Calculated properties

WP₄ (No. 12)
functional: PET-OMat-S (machine-learned potential)
energy of formation: -0.21 eV/atom

Ti2AuAg3 (P4mm)
functional: PBEsol+SOC
net moment: 0.14 μB/atom